At the PBEsol on HSE06 geometries level, a platinum interstitial in wurtzite GaN (charge +3, spin 1/2, about C1 symmetry, nucleus: Ga with 4 N at 1.89 to 1.99 Å and 1 Ga at 2.73 Å, 3.94 Å from the atom with the most spin) (remark: this charge is never the stable one; the sign means little, as η is near 1) shows a quadrupole coupling eQVzz/h of ⁶⁹Ga of -29.9 MHz.